Computed values

SnPdPtMg in F-43m, cell parameters taken from MgPtPdAl / HSE06 / near-Fermi-level density of states (DOS, window half-width ≈ 0.2 eV) 0.257 states/eV per atom / mean Fermi velocity ⟨v_F⟩ 12.58 10⁵ m/s
NiIrGe in P4/nmm / PBEsol / near-Fermi-level density of states (DOS, window half-width ≈ 0.2 eV) 0.904 states/eV per atom / Voigt–Reuss–Hill shear modulus 32.31 GPa / Young's modulus (Voigt–Reuss–Hill average) 92.71 GPa / elastic modulus C11 277.5 GPa / elastic modulus C12 203.5 GPa / elastic modulus C13 202.1 GPa
NbTaCSe2 in C2/m / r2SCAN / near-Fermi-level density of states (DOS, window half-width ≈ 0.2 eV) 0.179 states/eV per atom
GeSnS3Te in P3m1 / r²SCAN+rVV10 / near-Fermi-level density of states (DOS, window half-width ≈ 0.2 eV) 0.270 states/eV per atom
TiZrTe4 in C2/m, uniaxially strained by +2.4% along [100], zero transverse strain / HSE06+D3(BJ) / near-Fermi-level density of states (DOS, window half-width ≈ 0.2 eV) 0.222 states/eV per atom
AlB2-type ZrB2, uniaxial strain ∥ [1-100]: -1.6% / PBEsol / near-Fermi-level density of states (DOS, window half-width ≈ 0.2 eV) 0.098 states/eV per atom / strain-induced change in total energy 4.597 meV atom⁻¹ / axial stress under uniaxial loading (tensile positive) -9.228 GPa
BaSbP in Cmmm, external pressure of 4.5 GPa / LDA (remark: doubtful) / near-Fermi-level density of states (DOS, window half-width ≈ 0.2 eV) 0.276 states/eV per atom
VP4 in C2/c / rMS-RPBEl / near-Fermi-level density of states (DOS, window half-width ≈ 0.2 eV) 0.436 states/eV per atom
YScAu2Ge2 in P3m1 / MS-B86bl (remark: doubtful: the average over energy may be far from the value at the Fermi level itself, and can even change the other way) / near-Fermi-level density of states (DOS, window half-width ≈ 0.2 eV) 0.288 states/eV per atom
In2Te3 in R-3c / PBEsol / near-Fermi-level density of states (DOS, window half-width ≈ 0.2 eV) 0.119 states/eV per atom
Mn7Pd in Fm-3m, (001) plane strained biaxially by -3% / LDA / near-Fermi-level density of states (DOS, window half-width ≈ 0.2 eV) 1.335 states/eV per atom / spin polarization near the Fermi level 1.62 % / maximum local spin moment 0.857 μ_B
Sn3Ge5 in Cm, (001) plane strained biaxially by +2% / rSCAN / near-Fermi-level density of states (DOS, window half-width ≈ 0.2 eV) 0.048 states/eV per atom
CoTiGe2Si2 in R3m / PBEsol / near-Fermi-level density of states (DOS, window half-width ≈ 0.2 eV) 0.354 states/eV per atom / Voigt–Reuss–Hill shear modulus 68.31 GPa / Young's modulus (Voigt–Reuss–Hill average) 175.3 GPa / elastic modulus C11 195.8 GPa / elastic modulus C12 113.6 GPa / elastic modulus C13 79.16 GPa
Ru2MoHf3 in P4/mmm / WC (remark: doubtful) / near-Fermi-level density of states (DOS, window half-width ≈ 0.2 eV) 0.644 states/eV per atom
V2Mn in I4/mmm, -1% biaxial strain in the (110) plane / HISS / near-Fermi-level density of states (DOS, window half-width ≈ 0.2 eV) 0.346 states/eV per atom / mean Fermi velocity ⟨v_F⟩ 5.785 10⁵ m/s / strain-induced change in total energy 3.395 meV atom⁻¹ / mean in-plane stress (negative in compression) -4.646 GPa
AlAgMg4 in I422 / BEEF-vdW / near-Fermi-level density of states (DOS, window half-width ≈ 0.2 eV) 0.443 states/eV per atom